Calculated properties

Calculations on tetragonal Y4Cu2LiAgC2 [I4/mmm] with rSCAN (remark: doubtful: it includes the strain energy of another functional's geometry) yield an energy relative to the composition-weighted average of Y2CuAgC and Y2CuLiC in their P4/mmm forms of -5.111 meV per atom.